Calculated properties

Within ωB97M-V//r2SCAN+rVV10, butanethiol adsorbed on NH2/NH-terminated amorphous Si3N4 (4.3 NH2/nm², 4.3 NH/nm²) (A = 1.16 nm² per cell) (remark: not checked against measurements; one patch of a glass that a learned potential made; the slab has a lower form) is found to have an E_ads of the molecule (negative = bound) of -0.77 eV.

Within ωB97M-V//r2SCAN+rVV10, MoO2Cl2 adsorbed on a full inhibitor layer of dichlorodimethylsilane (bound by SiMe2Cl2 + H* → SiC2H6Cl* + HCl; 2.8 per nm²) on amorphous SiO2 with 4.1 OH per nm² (1.45 nm² cell) (remark: not checked against measurements; one patch of a glass that a learned potential made; the slab has a lower form) is found to have an E_ads of the molecule (negative = bound) of -0.47 eV.

HfI4 adsorbed on a full inhibitor layer of ethanol (bound by EtOH → C2H5O* + ½ H2; 5.7 per nm²), less one molecule per cell, on clean ruthenium (0001) surface (A = 1.57 nm² per cell) was studied in optB88-vdW//r2SCAN+rVV10 (remark: not checked against measurements; it binds more strongly between the inhibitors), where its E_ads of the molecule (negative = bound) equals -0.61 eV.

Within optB88-vdW//r2SCAN+rVV10, HfCl4 adsorbed on a full inhibitor layer of benzaldehyde (bound by benzaldehyde → C7H5O* + ½ H2; 2.0 per nm²), less one molecule per cell, on clean tungsten (110) surface (A = 1.48 nm² per cell) (remark: not checked against measurements) is found to have an E_ads of the molecule (negative = bound) of -2.64 eV.